r2SCAN+rVV10 gives a surface Al atom (bonded to 4 N; 2.7 Å below the surface's top heavy atom; one of 6 alike) of AlN(10-10), with one NH2 on each top Al and one H on each top N a bond length Al-N of 1.88 Å.
r2SCAN+rVV10 predicts that an Al atom (bonded to 3 N of the surface) of reacted AlCl3 (split into Al (on N) and 3 × Cl (on Si)) on clean β-Si3N4(0001) surface (θ = 0.67 nm⁻²) (remark: the surface is metastable, as it has a lower form; other products may be lower) has a bond length Al-N (to the surface) of 1.91 Å and a height above the adsorbate-free surface's top heavy atom of 0.0 Å.